Calculated properties

| Formula | Symmetry | Case | Theory | Remark | Result |
|---|---|---|---|---|---|
| amorphous indium gallium zinc oxide with an atomic ratio of In:Ga:Zn = 2:1:1 | - | Ga atom (bonded to 4 O; 2.71 Å from the defect) at interstitial H (charge -1; as H on metal; nearest metals Zn at 1.7 Å, In at 2.0 Å, Ga at 2.7 Å, In at 3.2 Å and In at 3.3 Å) | LAK on r²SCAN geometries | such values missed their lab check; a learned potential made the glass; usually not the lowest form at this charge | ⁷¹Ga quadrupole coupling C_Q (eQV_zz/h) -22.7 MHz |
| methylated amorphous SiO2 as a model for SiOCH, with 2.8 Si–CH3 nm⁻² and 1.4 OH nm⁻² | - | bis(cyclopentadienyl)cobalt adsorbed on a full inhibitor layer of bis(dimethylamino)dimethylsilane (bound by SiMe2(NMe2)2 + H* → SiC4H12N* + C2H7N; 0.7 per nm²), lateral cell area: 1.45 nm² | optB88-vdW//r²SCAN+rVV10 | not checked against measurements; one patch of a glass that a learned potential made; the slab may have a lower form | molecular adsorption energy (negative if bound) -0.81 eV |
| [Au(C2H9N2)(OH)]⁺ in aqueous solution | - | linear, singlet, ligand bound by 1 amine N, protonated at amine N; ligand, in any protonation state: ethylenediamine | ωB97M-V/SMD//B3LYP-D4 with no outer waters | - | WBI of the Au–N bond to the ligand's amino group 0.38; WBO(Au–OH) 0.44 |
| GeBr + I channel of gas-phase GeBrI dissociation | - | - | B2GP-PLYP-D3(BJ)//ωB97X-D3(BJ) | not checked against measurements | D_0 2.77 eV |
| Si substituting for Co at the coincidence interface of B20 CoSi(001) with Ti(0001) | - | substituting on the most compressed Co site, one antisite atom per 1.15 nm², matched at 6:15 surface cells, rotated by 0°, Ti strained by 3.4% and -0.5% | DFT-r2SCAN | not checked against measurements; an idealized interface, with no sites tried inside the Ti; the partner has distorted; a lower, rearranged form isn't counted; may not be fully relaxed; the host has moments that may be an artifact; the interface was relaxed in a higher electronic state | solute segregation energy, referenced to a substitutional site in bulk CoSi (negative values favour segregation) -0.77 eV |
| cubic molybdenum (Mo) | No. 229 | Pb substituting for Mo at the (112) coherent twin boundary | RPBE on r²SCAN geometries | not checked against measurements | segregation energy at the site closest to the fault plane (negative = bound) -0.334 eV; minimum segregation energy among sites near the fault, negative if attractive -0.334 eV |
| zinc-blende Ge0.5Si0.5 | - | Li at an interstitial site, ordered approximant, net defect charge +1 e | DFT-HSE06 | - | radial distance R of the 4 nearest Ge atoms from Li 2.48 angstrom; Li–Ge bond-stretching force constant (4 nearest Ge neighbours) 2.5 eV/Å²; radial distance R of the 6 nearest Si atoms from Li 2.79 angstrom; Li–Si bond-stretching force constant (6 nearest Si neighbours) 0.9 eV/Å² |
| amorphous InGaZnO4 (cooled at 270 K/ps) | - | Zn atom (bonded to 4 O at 1.87 to 2.10 Å), defect-free, quenched sample 3 | HSE06 on r²SCAN geometries | such values missed their lab check; a learned potential made the glass | ⁶⁷Zn NQCC (C_Q) 23.1 MHz |
| interstitial H at the Σ11 (113)[1-10] symmetric tilt grain boundary in fluorite CoSi2 | - | 2.13 solute atoms per nm² | LAK + Landauer transport | the same calculation in r2SCAN missed its lab check on pure metals' clean boundaries | solute-induced increase in specific grain boundary resistance 0.51 fΩ m²; specific resistance 2.56 fΩ m²; electron reflection coefficient R (mean) 67.1 %; Landauer conductance per unit area 0.2623 ×10¹⁵ S/m² |
| beta-silicon nitride | - | Ti on the Si site, N↑ − N↓ equivalent to 1 μB at q = -1 and 2 μB at q = -2 | DFT-HSE06 | such barriers missed their lab check, and real ones can be far lower | ΔE_b for electron capture, q = -1 (classical, from potential energy curves along the configuration coordinate) 0.04 eV; activation barrier for capture of an electron at charge -1, Marcus model 0.04 eV |
| wurtzite AlN doped with 8.33% Gd on the cation sites | - | (0001) film, +3% biaxial strain, one Al44Gd4N48 SQS | DFT (LDA) | the same calculation in r2SCAN+rVV10 missed its lab check | ε∞ (E ⊥ c) 4.90; electronic contribution-only relative permittivity ε_∞,33, 3 ∥ c 5.07 |
| the reaction H2O* + O* → 2 OH* on Ru(0001) precovered with 11.8 O per nm² | - | 1.02 nm² cell | rev-vdW-DF2 | - | length of the breaking O-H bond in the transition state 1.21 angstrom; length of the forming H-O bond in the transition state 1.22 angstrom; magnitude of the imaginary frequency at the transition state in the rigid-slab approximation 803 cm-1; net adsorbate charge at the transition state from Bader analysis -0.76 e; ZPE difference between transition state and initial state -0.12 eV |
| amorphous In-Zn oxide (In:Zn = 1:5) | - | In atom (bonded to 6 O; 3.49 Å from the defect) at an O vacancy holding one H (charge -1; as H on metal; the missing O was bonded to 4 Zn; nearest metals Zn at 1.8 Å, Zn at 1.9 Å, Zn at 2.4 Å, Zn at 2.6 Å and Zn at 3.2 Å) | DFT-r2SCAN | not checked against measurements; a learned potential made the glass; it may ionize in a larger cell; metals trap two of the electrons, and in HSE06 such forms are almost never as stable as charge +1; without the cell's charged background, about 0.2 eV higher per unit of positive charge; with the core hole its sign may differ | In 1s BE shift (initial state only) vs. mean In BE of the defect-free film 0.20 eV; initial-state In 1s core-level binding energy shift relative to the same atom in the defect-free structure 0.14 eV |
| gas-phase dissociative ionization e⁻ + Co(EtCp)H → CoH⁺ + EtCp + 2 e⁻ | - | - | ωB97M-V//ωB97X-D3(BJ) | not checked against measurements | thermodynamic threshold energy at 0 K 11.21 eV |
| GeCl(PH3) + Cl channel of gas-phase GeCl2(PH3) dissociation | - | - | PBE0-D3(BJ)//ωB97X-D3(BJ) | not checked against measurements | D_0 3.88 eV |
| gas-phase dissociation GaCl3(SMe2)⁻ (in loosely held pieces) → GaCl2(SMe2)⁻ + Cl | - | - | ωB97M-V//ωB97X-D3(BJ) | not checked against measurements | D(0 K) 2.93 eV |
| alpha-gallium nitride | - | Nb on the Ga site, N↑ − N↓ equivalent to 0 μB at q = +2 and 1 μB at q = +1 | DFT-HSE06 | from an extrapolated curve; such barriers missed their lab check, and real ones can be far lower | ΔE_b for electron capture, q = +2 (classical, from potential energy curves along the configuration coordinate) 0.02 eV |
| interface model of monoclinic HfO2(001) on a-SiO2 | - | O vacancy (charge 0; 3.5 Å into the amorphous SiO2 from the interface; nearest its centre are Si at 1.4 Å, Si at 1.6 Å and O at 2.3 Å) in a stack | PBEsol on HSE06 geometries | atoms' shifts narrowly missed their lab check; one small model of the interface | defect-induced O 1s BE shift in the initial-state approximation (one atom, 3.9 Å from the defect center) -0.04 eV; defect-induced ΔE_B(Si 2p) (initial state, averaged over 2 atoms 4.1 Å from the defect center) -0.04 eV; defect-induced O 1s BE shift in the initial-state approximation (one atom, 4.1 Å from the defect center) 0.05 eV; defect-induced O 1s BE shift in the initial-state approximation (one atom, 4.3 Å from the defect center) 0.02 eV |
| TiN(111) with a full monolayer of O at the next-layer N lattice sites and 1/3 ML H bonded to O | - | reaction O-H* + Hf(NO3)4 → O-Hf(NO3)3* + HNO3, lateral cell area: 0.93 nm² | r²SCAN+rVV10 | not checked against measurements; the gaseous product is hardly bound there | ΔE_r for forming the adsorbed products from the non-interacting reactants -0.76 eV |
| SiHCl3 on Si-terminated Mo5Si3(110) | - | - | rev-vdW-DF2 | this method missed its lab check | energy of adsorption (negative = exothermic) -0.38 eV; formation energy taking HCl(g), SiH4(g) and H2(g) as reference states -2.80 eV |
| the aqueous cleavage of the Si-O bond of Si(OSiH3)2F-OSiH3 (a cluster model of SiO2) by H3PO4 with H3O⁺ | - | 3 further explicit waters, etchant at 1 mol/L, its parts already together, associative path | LC-ωPBE-D3(BJ)/SMD//B3LYP-D4 | this method missed its lab check; the change with temperature is unreliable | per-bond log10 TST rate (rate in s⁻¹) for 1 M preassociated etchant at T = 80 °C 2.7; per-bond log10 TST rate (rate in s⁻¹) for 1 M preassociated etchant at T = 160 °C 2.6 |
| amorphous silicon oxycarbide with 9% C and no H (modelled as Si42C10O64) | - | reaction Si-C + NH3 → Si-NH2 + H-C of one molecule with one Si-C bond, at one 1.94 Å bond picked for a low transition state, with the attacked Si bonded to 3 O and 1 C, and the leaving C to 4 Si at angles of 106°, 110° and 114° to the bond, with the molecule beside it, before it reacts | r²SCAN+rVV10 | the glass is a bond-switching model | distance between the attacked Si and the leaving C 2.02 angstrom; distance between the attacked Si and the N of the molecule 2.12 angstrom; interatomic distance between the reacting molecule's N and the migrating H 1.02 angstrom; distance between the leaving-group carbon and the transferring hydrogen 3.35 angstrom |
| the gas-phase reaction Y(OH)3 → Y(OH)2 + OH | - | - | a collision-limit estimate on r²SCAN-D4//PBE0-D3(BJ) | not checked against measurements | common logarithm of an upper bound on the high-pressure-limit rate constant in s⁻¹ at 200 °C -37.6; common logarithm of an upper bound on the high-pressure-limit rate constant in s⁻¹ at 300 °C -28.0; common logarithm of an upper bound on the high-pressure-limit rate constant in s⁻¹ at 400 °C -21.2 |
| TiO2 (anatase, (101) surface, no adsorbates) | - | ordered monolayer of the carboxylic acid C13H26O2 (R-COOH → RCOO* + H*, R = dodecyl, H* on a surface anion), 2-molecule cell, 3.45 molecules/nm² | rev-vdW-DF2 | this kind of calculation missed its lab check; such changes were mostly too negative | coating-induced vacuum level shift without band bending -1.15 eV |
| monoclinic zirconia | No. 14 | Ag on the Zr site | DFT-HSE06 | less sure for a partly filled d or f shell; the host's gap may be too narrow | (-/2-) charge transition level above the VBM 2.06 eV; (-/2-) charge transition level below the CBM 3.20 eV; (2-/3-) charge transition level above the VBM 2.81 eV; (2-/3-) charge transition level below the CBM 2.46 eV |
| wurtzite AlN with In on 8.33% of the cation sites | - | (0001) film at -2% biaxial strain, one quasi-random Al44In4N48 cell, uniform polarization reversal through the layered hexagonal structure | DFT-PBEsol | not checked against measurements | polarization reversal barrier 602.1 meV per formula unit; energy of the polarization-reversed state with respect to the starting state, for a fixed dopant arrangement 0.0 meV per formula unit; ½ΔP on switching, c-axis component 141.5 μC/cm² |
| the reaction Ni(EtCp)2(g) + 3 Al(N(CH3)2)3(g) → NiAl3(s) + 2 cyclo[C(CHCH3)CHCHCHCH](g) + 9 CH3NCH2(g) + 11/2 H2(g) | - | - | ωB97M(2) with measured sublimation enthalpies and rev-vdW-DF2's formation energy of the solid | the same calculation in ωB97M-V missed its lab check | ΔH_rxn(298 K) 13.48 eV |
| gas-phase dissociative electron attachment e⁻ + GeEtCl2 → GeCl2⁻ + C2H5 | - | - | CCSD(T)//ωB97X-D3(BJ) | not checked against measurements | thermodynamic threshold energy at 0 K -0.25 eV |
| gas-phase reaction InH3 → InH + H2 | - | - | transition-state theory on CCSD(T)//PBE0-D3(BJ) | not checked against measurements | decadic logarithm of k∞ in s⁻¹ at a temperature of 200 °C -9.7; decadic logarithm of k∞ in s⁻¹ at a temperature of 300 °C -5.6; decadic logarithm of k∞ in s⁻¹ at a temperature of 400 °C -2.6 |
| amorphous InGaO_x (In/Ga = 3/1) | - | O atom (bonded to 2 In and 1 Ga; 3.28 Å from the defect) at interstitial H (charge +1; as a hydroxyl; nearest metals In at 2.6 Å, In at 2.7 Å, In at 2.8 Å, Ga at 2.9 Å and In at 3.5 Å) | LAK on r²SCAN geometries | such values missed their lab check; a learned potential made the glass | electric quadrupole coupling constant C_Q of the O-17 nucleus 5.25 MHz |
| surface reaction CH2NC(CH3)NC_ads → CHNC(CH3)NC_ads + H_ads on single-crystal Ni(111) | - | - | r²SCAN+rVV10//rev-vdW-DF2 | the same calculation in rev-vdW-DF2 missed its lab check | reaction barrier measured from the adsorbed reactant 0.44 eV |
| fluorinated wurtzite ZnO(10-10), with 11.9 F per nm² | - | Cl atom (in ClMoO2; bonded to Mo) of reacted MoO2Cl2 (split into ClMoO2 (on F, O and Zn) and Cl (on Zn)), adsorption density 0.75 nm⁻² | PBEsol ΔSCF on r²SCAN+rVV10 geometries | not checked against measurements; the surface is metastable, as it has a lower form; other products may be lower | Cl 2p3/2 core-level shift with respect to Mo-bound Cl in gaseous MoO2Cl2 -0.90 eV |